DFT results

RuV2 [P-3m1]; PET-OMat-S (machine-learned potential); isotropic shear modulus μ (Hill approximation) 95.02 GPa; Young's modulus E in the Hill approximation 249.5 GPa; c11 355.1 GPa; c12 177.4 GPa; c13 151.4 GPa; c33 331.6 GPa